We ran r2SCAN+rVV10 on C17H23NO4 (P1) and found that its stiffness matrix element C45 is -0.1 GPa, its stiffness matrix element C46 is 0.5 GPa and its stiffness matrix element C56 is 0.2 GPa. We ran r²SCAN on VNi14Si (P4/mmm) and found that its V local moment is -0.60 μB. When Hf6NiTe2 (P-62m) is calculated with r²SCAN, the modulus of elasticity in shear is 70.0 GPa, the Young's modulus (Y) is 178 GPa, the Poisson's ratio ν is 0.27, the calculated density is 12.5 g/cm3, the B is 132 GPa and the universal elastic anisotropy index is 0.05. When C9H6Cl2N2S (P21/c) is calculated with r2SCAN+rVV10, the distance between the nearest hydrogen and nitrogen atoms is 1.04 Å, the distance between the nearest carbon and hydrogen atoms is 1.08 Å, the distance between the nearest carbon and nitrogen atoms is 1.32 Å, the C–C nearest-neighbor distance is 1.36 Å, the distance between the nearest carbon and chlorine atoms is 1.73 Å and the distance between the nearest carbon and sulfur atoms is 1.73 Å. When FrAu3S2 (P-3m1) is calculated with r2SCAN+rVV10, the mean Bader basin volume V_Bader of Fr is 40.2 Å3, the mean Bader basin volume V_Bader of Au is 27.7 Å3 and the mean Bader basin volume V_Bader of S is 23.9 Å3. When MgPdGa (P-6m2) is calculated with r²SCAN, the palladium 4d density of states at the Fermi energy per eV per palladium atom is 0.16, the gallium 4s density of states at the Fermi energy per eV per gallium atom is 0.060 and the gallium 4p density of states at the Fermi energy per eV per gallium atom is 0.42. When Ba2Mg6Ga3 (P-62m) is calculated with r²SCAN, the theoretical energy band gap is 0.0 eV. When TlSrBr2Cl (Cmcm) is calculated with r2SCAN+rVV10, the n-type DOS effective mass is 0.58 m0, the effective DOS N_c (T = 300 K) is 1.1e+19 cm^-3, the energy separation to the next conduction band is 0.88 eV, the hole effective mass is 1.6 m0, the valence-band density-of-states effective mass is 1.4 m0 and the 300 K effective density of valence-band states N_V is 4.2e+19 cm^-3.